First-principles data

At the r²SCAN level, CuCl (space group P3, trigonal) (ISPIN = 1) shows a density of 3.09 g/cm³ and a cohesive energy of 3.12 eV/atom. As measured, CuCl (F-43m) has a cohesive energy of 142.7 kcal/mol. As measured, CuCl (phase not stated) has a density of 4.14 g/cm³ (cubic crystals).
According to r2SCAN+D4, ZrCl3 (space group Pnma, orthorhombic) has a density of 3.48 g/cm³, an energy above competing phases of 153 meV/atom and a states at Fermi level of 0.06 per eV per atom. Experimentally, ZrCl3 (hexagonal) has a density of 3 g/cm³.
According to r²SCAN, YbCuAs (space group P-62m, hexagonal) has a density of 9.44 g/cm³, a cohesive energy of 3.82 eV/atom and a states at Fermi level of 0.086 per eV per atom.
At the r²SCAN level, Ba2LaSbO6 (space group R-3) shows a density of 6.49 g/cm³, an energy above competing phases of -78 meV/atom and a cohesive energy of 5.62 eV/atom.
According to r2SCAN+U+rVV10, NaMnF4 (space group P21/c, monoclinic) has a density of 3.37 g/cm³ and an energy above competing phases of -25 meV/atom.
According to r²SCAN, RhF6 (space group R-3) has a density of 3.70 g/cm³, an energy above competing phases of -105 meV/atom and a cohesive energy of 2.96 eV/atom. Measurements on RhF6 (cubic, Im-3m) find a density of 3.1 g/cm³ (298 K).
At the r2SCAN+rVV10 level, Mn5Be4Ga3 (space group P4/mmm, tetragonal) shows a density of 6.36 g/cm³, an energy above competing phases of 115 meV/atom, a cohesive energy of 3.63 eV/atom and a states at Fermi level of 0.37 per eV per atom.
According to r²SCAN, Cs4TcAg3P4 (space group P-43m, cubic) has a density of 5.25 g/cm³ and a cohesive energy of 2.77 eV/atom.
At the r²SCAN level, Sr2ThHfO6 (space group P21/c) shows a density of 7.41 g/cm³, an energy above competing phases of 64 meV/atom and a cohesive energy of 6.91 eV/atom.
According to r2SCAN+U, Mn2CrF6 (space group P21/c) has a density of 3.90 g/cm³ and an energy above competing phases of 22 meV/atom.
At the GGA-PBEsol level, Ti2AuN MAX phase shows a density of 9.77 g/cm³ and a states at Fermi level of 0.35 per eV per atom.
At the r²SCAN level, U3W2Co9B4 (space group P6/mmm, hexagonal) shows a density of 12.64 g/cm³, a cohesive energy of 5.74 eV/atom and a states at Fermi level of 0.754 per eV per atom.